r²SCAN run on NiMnZr₈ in C2/m finished: shortest distance from Mn to its first shell of neighbours = 2.678 Å, longest distance from Mn to its first shell of neighbours = 2.835 Å
GGA-PBEsol run on Sc2Mn2Ga2C in C2/m finished: shortest distance from Mn to its first shell of neighbours = 1.827 Å, longest distance from Mn to its first shell of neighbours = 1.827 Å